Calculated properties

[a search for surface states (r2SCAN, from the crystal's gap and with no slab)] Ba6Ga2O [P21/c] (remark: with no slab calculated): calculated surface electronic gap from a semilocal exchange-correlation functional = 0.00 eV
[HSE] Cd3Zn12MnSe16 [I-43m]: calculated band gap E_g = 2.1 eV
[r²SCAN] Cs₂₄LaO₄₈Pr₇Sb₁₆ [P3̄m1, #164]: volume = 23 Å³/atom
[r2SCAN+D4] Te₅Ti [Cmcm, #63], (021) surface: γ_surf = 0.2 J m⁻²
[the study of a defect (r2SCAN, against HSE06's band edges)] 3C-silicon carbide, Fe on the Si site (Fe_Si): defect formation energy for a midgap Fermi level, minimized over the allowed atomic chemical potentials = 3.25 eV
[r²SCAN] spinel cobalt orthotitanate [Fd3̄m, #227]: volume = 11 Å³/atom
[r2SCAN+rVV10] La₄Mg₃Ni₂ [P2/m, #10]: net magnetic moment μ = 0.0 Bohr magnetons per atom
[r²SCAN] LaS₃Sb [Pnma, #62]: net magnetic moment μ = 0.0 Bohr magnetons per atom
[r²SCAN] TaW [Cmmm, #65], Ne at an interstitial site (Neᵢ): binding energy of a single interstitial Ne atom = -9.21 eV, relaxation volume Ω_rel of an interstitial neon atom = 17.7 Å3, Ne-induced change in net cell magnetic moment (one atom added) = 0.00 Bohr magnetons
[HSEsol] AlK₃O₃ [C2/m, #12]: calculated minimum direct energy gap = 4.65 eV, ρ_calc = 2.72 g/cm^3, formation energy ΔE_cp relative to the most competing phases = -20 meV/atom
[r2SCAN+rVV10] HfPaTc₂ [Fm3̄m, #225]: calculated band gap E_g = 0.0 eV
[r2SCAN+rVV10] scheelite erbium orthovanadate, (001) surface: γ_surf = 1.1 J m⁻²
[optB86b-vdW] Ge₂Te₃ [R3̄m, #166]: ρ_calc = 6.47 g/cm^3, formation energy ΔE_cp relative to the most competing phases = 46 meV/atom, density of states at the Fermi energy = 0.60 per eV per atom
[r²SCAN] BeCaO₂ [P3₁21, #152], (101̄0) surface: γ_surf = 1.4 J m⁻²
[GGA-PBEsol] Au₃Yb [Pmmn, #59], (001) surface: γ_surf = 0.9 J m⁻²
[r2SCAN+D4] 1T-TaSe2 [P-3m1]: B_0 = 39 GPa; vs expt.: TaSe2 (phase not stated): bulk modulus = 44 GPa
[r²SCAN] FeN₃₆W₁₈Zn₁₇ [C2/m, #12]: shear modulus G = 102 GPa, modulus of elasticity in tension = 275 GPa
[r2SCAN with spin-orbit coupling] Be2SnGeP4 [I-4]: valley splitting at the valence band maximum (r2SCAN) = 0.000 meV
[r2SCAN+rVV10] Sb₃Sn₃Y₁₀ [P6̄2m, #189]: elongation of the equilibrium crystal shape = 1, equilibrium crystal shape (ECS) flatness = 1.132, fractional area of the dominant set of symmetry-equivalent faces on the Wulff polyhedron = 38 %, average surface energy of the equilibrium crystal shape = 1.24 J m⁻², formation energy E_f of 5 nm NPs = -0.739 eV/atom, ECS sphericity = 0.96
[r²SCAN] AlNaSe₂ [I4̄2d, #122]: shear modulus G = 11 GPa, modulus of elasticity in tension = 30 GPa
[RPA, on RPBE's structures] SrPt3Cu2 [P6/mmm], (0001) surface, sites: 1: RPA adsorption energy of H = -0.73 eV
[HSE] AgF₆O₂SbTe [P2₁/c, #14]: calculated minimum direct energy gap = 3.91 eV
[r²SCAN] Zn7In8Al8SnO32 [Fmm2], (110) surface: E_vac − E_VBM = 5.0 eV
[r2SCAN+rVV10] Sb₄Sc₅Se [Immm, #71], (105) surface: γ_surf = 0.7 J m⁻²
[r²SCAN] Zr5Si3B [P63/mcm], (10-11) surface: workfunction = 3.2 eV
[r2SCAN+rVV10] As₂CdSr₂ [Cmc2₁, #36], (010) surface: γ_surf = 0.9 J m⁻²
[r2SCAN+rVV10, against HSE06's band edges] Au₃CsK₂Sb₂ [R3̄m, #166], P at an interstitial site (Pᵢ): acceptor ionization energy = 0.76 eV, deepest defect transition level, from the nearer of the VBM and CBM = 0.59 eV
[r2SCAN+U] huebnerite manganese tungstate: ρ_calc = 7.22 g/cm^3, formation energy ΔE_cp relative to the most competing phases = -96 meV/atom; vs expt.: density = 7.12 g/cm³ (huebnerite, specific gravity)
[G0W0 with spin-orbit coupling] HgIn₂Se₃ [C2/m, #12]: calculated band gap E_g = 2.1 eV
[GGA-PBEsol] Ge₂SiSn [I4̄2d, #122], (100) surface: γ_surf = 1.0 J m⁻²
[r²SCAN] Al₂Pd₃Sr [P6/mmm, #191]: net magnetic moment μ = 0.0 Bohr magnetons per atom
[r2SCAN+rVV10] InTi4Se8 [R-3m]: net magnetic moment μ = 0.0 Bohr magnetons per atom